Simulation summary

compound	system	functional	remark	result
monoclinic ZrO2	Ag replacing Zr (Ag(Zr)), lowest-energy configuration for each charge state	r²SCAN	not checked against measurements	lowest eigenvalue of the elastic dipole tensor in charge state -3, with the Fermi level at the VBM (positive for lattice expansion) 6.8 eV; second-largest principal value of the elastic dipole tensor P_ij at q = -3 with the Fermi level at the valence band edge (positive sign for expansion) 13.7 eV; largest elastic dipole eigenvalue at charge -3, Fermi energy at the valence-band maximum (positive if the lattice expands) 22.5 eV
low-density a-InGaZnO4 model with ρ = 4.75 g·cm⁻³	O atom (of a hydroxyl; neighbours In at 2.23 Å (which has 5 O), In at 2.26 Å (5 O), Zn at 2.37 Å (4 O); H at 0.966 Å; 0.97 Å from the defect) at interstitial H (charge +1; as a hydroxyl; nearest metals In at 2.7 Å, In at 2.8 Å, Zn at 2.9 Å, In at 3.2 Å and In at 3.6 Å), broadening of 1 eV, energy axis shifted so the ZnO peak matches experiment	LAK with a full core hole on r2SCAN geometries	not checked against measurements; a learned potential made the glass; includes a lasting rearrangement of the glass	σ_peak (O K-edge absorption, 1st of 3 peaks) 1.57 Mb; O K-edge XANES peak height (absolute cross section, 2nd of 3 peaks) 0.67 Mb; O K-edge absorption cross section at the 3rd of 3 peaks 0.70 Mb